Ge2H12B2N2 (P2_1/c, no. 14) (under 4 GPa pressure) was studied in LC-ωPBE, where its calculated direct gap Eg,dir equals 9.742 eV.
Mg2NiO4 (Cmmm, no. 65) was studied in vdW-DF3-opt2, where its calculated direct gap Eg,dir equals 1.200 eV.
Rb2KCu3Sb2 (R-3m, no. 166) was studied in DFT (LDA), where its calculated direct gap Eg,dir equals 1.183 eV.
YAuOSe (Cmme, no. 67) was studied in r²SCANh, where its calculated direct gap Eg,dir equals 1.331 eV.
LaYO3 (R-3) (-0.75% biaxial strain in the (11-20) plane) was studied in DFT-PBEsol, where its calculated direct gap Eg,dir equals 4.363 eV.
Within DFT-HSE06, Na2InBiBr6 (R3) is found to have a calculated direct gap Eg,dir of 3.107 eV and a harmonic mean of the directional hole effective masses of 0.709 m0.
Within DFT-r2SCAN, Hg2Be4S3Se3 (P3m1, no. 156) is found to have a calculated direct gap Eg,dir of 1.328 eV.
Pb3MoO6 (C2/m, no. 12) was studied in MS2, where its calculated direct gap Eg,dir equals 0.910 eV.
BaB2PbO6 (R-3) was studied in DFT-HSE06, where its calculated direct gap Eg,dir equals 4.231 eV and its harmonic mean of the directional hole effective masses equals 2.593 m0.
Within optPBE-vdW, Sn2GeS6 (R-3, no. 148) is found to have a calculated direct gap Eg,dir of 1.197 eV.
Zn5SeTe4 (I-4) (on the lattice of Zn5STe4) was studied in DFT-HSE06, where its calculated direct gap Eg,dir equals 2.287 eV and its median optical transition energy E_med equals 5.634 eV.
ScOI (Pmmn) was studied in DFT-PBEsol, where its calculated direct gap Eg,dir equals 2.083 eV.
Within HSEsol, Rb2SeI6 (Fm-3m, no. 225) is found to have a calculated direct gap Eg,dir of 1.708 eV, a Hill shear modulus of 6.15 GPa, an aggregate Young's modulus Y (VRH) of 15.89 GPa, a C11 of 18.11 GPa, a C12 of 10.10 GPa and a C44 of 8.19 GPa.
CdBe4S3Te2 (Imm2, no. 44) was studied in DFT-PBEsol, where its calculated direct gap Eg,dir equals 1.203 eV.
LuTaSe4 (P2/c, no. 13) (under +1.8% shear between [001] and [010]) was studied in DFT-HSE06, where its calculated direct gap Eg,dir equals 1.236 eV and its harmonic mean of the directional hole effective masses equals 0.328 m0.
SnGe2Si5 (Pmm2) was studied in DFT-HSE06, where its calculated direct gap Eg,dir equals 0.959 eV.
Within PBEsol+SOC, paraelectric LiNbO3 (R-3c) is found to have a calculated direct gap Eg,dir of 2.605 eV. As measured, LiNbO3 (R3c) has a smallest direct gap of 3.8 eV (single crystal, optical absorption).
Within HSE03, Sc3In2N5 (Immm, no. 71) is found to have a calculated direct gap Eg,dir of 1.971 eV.
Within sX-LDA, Zn2Hg2SeTe3 (Cm, no. 8) is found to have a calculated direct gap Eg,dir of 0.198 eV.
Within GW (G₀W₀@PBE), HfSnSe4 (P-3m1, no. 164) is found to have a calculated direct gap Eg,dir of 1.589 eV.
Hf3Si3N8 (C2) was studied in TASK, where its calculated direct gap Eg,dir equals 2.900 eV.
C2H4N2O2 (P21/c) was studied in DD-RSH-CAM, where its calculated direct gap Eg,dir equals 7.177 eV.
Within DFT-r2SCAN, AgLiWO4 (I-4) (on the lattice of NaLiWO4) is found to have a calculated direct gap Eg,dir of 3.671 eV.
NiAs-type BaO (-1% isotropic strain within the (10-10) plane) was studied in DFT (LDA), where its calculated direct gap Eg,dir equals 2.285 eV. As measured, unstrained BaO (NaCl type, Fm-3m) has a smallest direct gap of 3.98 eV (single crystal, 2 K, direct gap at X point).
Kr (Fm-3m, no. 225) was studied in MS1, where its calculated direct gap Eg,dir equals 8.126 eV. As measured, Kr (solid, Fm-3m) has a band gap of 11.7 eV.
Within DD-r²SCANH, C10H10Fe (P2_1/c, no. 14) (under 4 GPa pressure) is found to have a calculated direct gap Eg,dir of 6.621 eV.
SrMgSi (Pnma) (+2% uniaxial strain along [100], other dimensions held) was studied in DFT-HSE06, where its calculated direct gap Eg,dir equals 0.442 eV, its strain energy equals 3.174 meV atom⁻¹ and its σ (uniaxial, tension positive) equals 2.004 GPa.
PbHgSSe (Cm) was studied in DFT (LDA), where its calculated direct gap Eg,dir equals 0.925 eV.
Cs4CdIn2Cl12 (R-3m) was studied in rSCAN, where its calculated direct gap Eg,dir equals 2.370 eV.
Within evGW0@r²SCAN, C10H6Cl2N2S2 (P-1) (at 4 GPa) is found to have a calculated direct gap Eg,dir of 4.065 eV.
Within DFT-HSE06, Pb3ZnTe4 (P-43m, no. 215) is found to have a calculated direct gap Eg,dir of 1.335 eV and a median optical transition energy E_med of 4.081 eV.
Within DD-r²SCANH, Al8P5Bi3 (Amm2, no. 38) is found to have a calculated direct gap Eg,dir of 1.096 eV.